First-principles data

compound	case	functional	remark	result
a-Zr2Al2O7	reaction Zr-O + HBr → Zr-Br + H-O of one molecule with one Zr-O bond, single typical site, bond length 2.19 Å, first shell of target Zr: 7 O, of leaving O: 1 Al and 3 Zr, angles to the bond at O: 101°, 105°, 114°	PBE0-D3(BJ) on r2SCAN+rVV10 geometries	a learned potential made the glass; the attacked bond doesn't fully break	theoretical zone-center band gap of the reacted supercell 5.49 eV
CH3CH(CH3)OH* dissociation into CH3CH(CH2)OH* + H* on the Rh(111) surface at an acac coverage of 1.9 nm⁻²	1.57 nm² cell, acac: acetylacetonate	RPBE//rev-vdW-DF2	any barrier to entering the layer is left out	TS energy vs. gas-phase reactant 1.25 eV
amorphous InGaZnO4	O atom (bonded to 2 Ga and 1 Zn; 2.58 Å from the defect) at an O vacancy (charge +2; the missing O was bonded to 1 In, 1 Ga and 2 Zn; nearest metals Zn at 2.2 Å, Zn at 2.4 Å, Ga at 2.5 Å, In at 2.6 Å and Ga at 3.5 Å)	r2SCAN	such values missed their lab check; a learned potential made the glass	¹⁷O C_Q 3.88 MHz; EFG tensor asymmetry 0.59
adsorbate-free β-Si3N4(0001)	C atom (bonded to 3 H and C; C-C 1.54 Å; one of 3 alike) of intact adsorbed W(NtBu)2(NMe2)2, coverage 0.67 × 10¹⁴ cm⁻²	r2SCAN+rVV10	the surface is metastable, as it has a lower form; partly dissociated, with a bond stretched by over 18%	bond distance R(C–H) 1.09 Å; height along the surface normal, measured from the adsorbate-free slab's topmost heavy atom 4.6 Å